Calculated properties

When gudmundite (FeSbS) is calculated with DFT-HSE06, the calculated smallest direct band-gap energy E_g,dir is 1.66 eV. When orthorhombic RbAuTe in Cmcm, No. 63 (temperature: 600, doping: 20) is calculated with DFT-r2SCAN, the ratio of best-axis to polycrystalline power factor (p-type) is 2.93.